Calculated properties

| Compound | Case | Method | Remark | Result |
|---|---|---|---|---|
| amorphous 4:1:1 indium-gallium-zinc oxide | In atom (bonded to 6 O at 2.09 to 2.34 Å), sample 4, generated by quenching, no defect introduced | DFT (r2SCAN) | such values missed their lab check, which had only other elements; a learned potential made the glass | ¹¹⁵In quadrupole coupling C_Q (eQV_zz/h) -163 MHz; EFG tensor asymmetry 0.39 |
| amorphous In-Ga-Zn oxide (In:Ga:Zn = 3:1:2) | In atom (bonded to 5 O; to 6 O without the defect; 2.45 Å from the defect) at an O vacancy holding two H (charge +2; as one H on metal and a hydroxyl; the missing O was bonded to 2 In and 1 Ga; nearest metals Ga at 1.8 Å, In at 2.2 Å, In at 2.4 Å, Ga at 3.4 Å and Zn at 3.5 Å) | LAK on r2SCAN geometries | such values missed their lab check, which had only other elements; a learned potential made the glass | ¹¹⁵In quadrupole coupling C_Q (eQV_zz/h) -209 MHz |